Rb₅K₄Pt₂C₄I₅ (C2/m) by rev-vdW-DF2 => magnetization M 0.00 μ_B/atom
Ag₃GaSnO₅ (Cmc2₁) by r2SCAN+rVV10 => ρ 7.41 g/cc, energy above the lowest-energy combination of other phases 45 meV atom⁻¹, atomisation energy per atom 4.20 eV/atom
SnV₃O₈ (P1) by r2SCAN+U (remark: not an altermagnet) => maximum spin polarization of the current over all directions 0.00 %, largest altermagnetic splitting between spin-up and spin-down bands 0.00 eV, average altermagnetic (AM) splitting of opposite-spin bands 0.000 eV
ZrNbFe4 (F-43m), (111) surface by r2SCAN+rVV10 => surface energy 2.79 J m-2